1. InGa2B3N6 (P3m1): HSE06@PBE calculated band-gap energy 1.69 eV
2. Pb5HgSTe5 (Cm): PET-OMat-S (machine-learned potential) (remark: without LO-TO splitting) maximum zone-center phonon frequency (no LO-TO splitting) 192 1/cm
3. InAgCu2 (P-3m1): PET-OMat-S (machine-learned potential) average volume per atom 16.6 A^3/atom
4. GaSc2AlB2N6 (Cm), -2% uniaxial strain along [100]: PBE first-shell Sc bond distance (max.) 2.582 Å, ⟨ε_⊥⟩ 0.513 %